Formula	Space group	Case	Method	Remark	Result
germanium(II) selenide (GeSe)	No. 194	-2.4% biaxial strain in the (10-10) plane	DFT (r2SCAN)	-	density of states within about 0.2 eV of the Fermi level 0.147 states/eV per atom; energy relative to the unstrained cell 9.312 meV/atom; mean in-plane stress, positive in tension -2.794 GPa; mean Fermi velocity 4.071 10⁵ m/s
Zr2TaS6	No. 12	-	TM	-	density of states within about 0.2 eV of the Fermi level 0.342 states/eV per atom
V7Mo	No. 123	-	DFT (r2SCAN)	-	density of states within about 0.2 eV of the Fermi level 1.568 states/eV per atom
Fe5Co4Pt	No. 123	-	DFT (PBEsol)	-	density of states within about 0.2 eV of the Fermi level 0.778 states/eV per atom; spin polarisation near the Fermi level -58.32 %; largest spin moment on one atom 2.789 μB
Ti2NiPt	No. 25	at 2 GPa	DFT (r2SCAN)	-	density of states within about 0.2 eV of the Fermi level 0.977 states/eV per atom; mean Fermi velocity 2.895 10⁵ m/s
LiAu2	No. 227	-	DFT (PBEsol)	-	density of states within about 0.2 eV of the Fermi level 0.255 states/eV per atom
PuCo2	No. 227	-	DFT (LDA)	doubtful	density of states within about 0.2 eV of the Fermi level 2.312 states/eV per atom; spin polarisation near the Fermi level 68.94 %; largest spin moment on one atom 4.099 μB
ZnMn2CrO6	R3	-	TM	-	density of states within about 0.2 eV of the Fermi level 0.235 states/eV per atom; spin polarisation near the Fermi level 99.87 %; largest spin moment on one atom 3.210 μB
PtS2	Pnnm	on the lattice of NiS2	mBEEF	-	density of states within about 0.2 eV of the Fermi level 0.586 states/eV per atom
AgCu2Cl4	No. 111	at 4 GPa	AM05	doubtful: the average over energy may be far from the value at the Fermi level itself, and can even change the other way	density of states within about 0.2 eV of the Fermi level 0.980 states/eV per atom
ScAuSn	P-62m	-	DFT (PBEsol)	-	density of states within about 0.2 eV of the Fermi level 0.611 states/eV per atom
Zr2PdSi2	No. 12	-	DFT (PBEsol)	-	density of states within about 0.2 eV of the Fermi level 0.445 states/eV per atom
PtBiSe	No. 31	+1.5% shear strain between [001] and [100]	WC	-	density of states within about 0.2 eV of the Fermi level 0.530 states/eV per atom
lanthanum monoantimonide (LaSb)	No. 123	-	optB86b-vdW	-	density of states within about 0.2 eV of the Fermi level 0.806 states/eV per atom; mean Fermi velocity 3.314 10⁵ m/s
cubic perovskite BaMoO3	Pm-3m	-	rMS-RPBEl	-	density of states within about 0.2 eV of the Fermi level 0.391 states/eV per atom
YCo	Cmcm	-2% uniaxial strain along [100]	DFT (r2SCAN)	-	density of states within about 0.2 eV of the Fermi level 0.920 states/eV per atom; mean Fermi velocity 1.858 10⁵ m/s; energy relative to the unstrained cell 1.138 meV/atom; uniaxial stress, positive in tension -1.134 GPa